Calculated properties

According to DFT (PBE), InAuAgSn [P3m1] (on the lattice of InAuPdSn) has a calculated band gap of 0.00 eV.

According to B3LYP, ZnTe [F-43m] has a calculated band gap of 2.57 eV. In experiments on ZnTe (F-43m), the band gap is 2.26 eV (cubic, 300 K).

According to GFN1-xTB (tight binding), cubic BAs (-2.4% isotropic strain within the (001) plane) has a calculated band gap of 0.95 eV. Experimentally, unstrained BAs (zincblende, F-43m) has a band gap of 1.82 eV.

At the HSE06@PBE level, otavite (CdCO3) [R-3c] shows a calculated band gap of 4.67 eV.

At the HSE06@PBE level, 2H-SiC [P63mc] (-0.5% isotropic strain within the (10-10) plane) shows a calculated band gap of 3.18 eV. Experiment gives unstrained SiC (2H, P63mc) a band gap of 3.2 eV.

According to GLLB-SC, zinc-blende GaAs [F-43m] has a calculated band gap of 1.00 eV. As measured, it has a band gap of 1.42 eV (cubic, direct).

At the HSE06@PBE level, perovskite KZnF3 [Pm-3m] shows a calculated band gap of 6.32 eV.

At the HSE06@PBE level, strontiofluorite (SrF2) (under 6 GPa) shows a calculated band gap of 9.54 eV.